First-principles data

With DFT-r2SCAN, we obtain for AuCoZr (Cmcm) a states at the Fermi level per eV per atom of its element (Zr 4d) of 0.50, a states at the Fermi level per eV per atom of its element (Co 3d) of 0.39 and a states at the Fermi level per eV per atom of its element (Au 5d) of 0.042.
Calculations on GaZnSc₃ (Cmcm) with DFT-r2SCAN yield a states at the Fermi level per eV per atom of its element (Sc 3d) of 0.80, a states at the Fermi level per eV per atom of its element (Zn 3d) of 0.013, a states at the Fermi level per eV per atom of its element (Ga 4s) of 0.008 and a states at the Fermi level per eV per atom of its element (Ga 4p) of 0.10.
Calculations on Al₄MgSc₅ (P4/mmm) with DFT-r2SCAN yield a states at the Fermi level per eV per atom of its element (Sc 3d) of 0.72 and a states at the Fermi level per eV per atom of its element (Al 3p) of 0.13.
Calculations on Ga₆Ir₄La (P6̄m2) with DFT-r2SCAN yield a states at the Fermi level per eV per atom of its element (La 5d) of 0.44, a states at the Fermi level per eV per atom of its element (La 4f) of 0.077, a states at the Fermi level per eV per atom of its element (Ir 5d) of 0.40, a states at the Fermi level per eV per atom of its element (Ga 4s) of 0.043 and a states at the Fermi level per eV per atom of its element (Ga 4p) of 0.27.
Calculations on Mg₈La₅Ge₈ (C2/m) with DFT-r2SCAN yield a states at the Fermi level per eV per atom of its element (La 5d) of 0.69, a states at the Fermi level per eV per atom of its element (La 4f) of 0.056, a states at the Fermi level per eV per atom of its element (Ge 4s) of 0.010 and a states at the Fermi level per eV per atom of its element (Ge 4p) of 0.098.
Calculations on Zn₃CuRh₂ (Cmmm) with DFT-r2SCAN yield a states at the Fermi level per eV per atom of its element (Rh 4d) of 0.24, a states at the Fermi level per eV per atom of its element (Cu 3d) of 0.023 and a states at the Fermi level per eV per atom of its element (Zn 3d) of 0.008.
Calculations on In₄Pd₃RhBa₂ (P4̄m2) with DFT-r2SCAN yield a states at the Fermi level per eV per atom of its element (Ba 5d) of 0.63, a states at the Fermi level per eV per atom of its element (Rh 4d) of 0.94, a states at the Fermi level per eV per atom of its element (Pd 4d) of 0.26, a states at the Fermi level per eV per atom of its element (In 5s) of 0.073 and a states at the Fermi level per eV per atom of its element (In 5p) of 0.72.
With DFT-r2SCAN, we obtain for Ni9GeAs2 (P4/mmm) a states at the Fermi level per eV per atom of its element (Ni 3d) of 0.75, a states at the Fermi level per eV per atom of its element (Ge 4s) of 0.025, a states at the Fermi level per eV per atom of its element (Ge 4p) of 0.23, a states at the Fermi level per eV per atom of its element (As 4s) of 0.041 and a states at the Fermi level per eV per atom of its element (As 4p) of 0.54.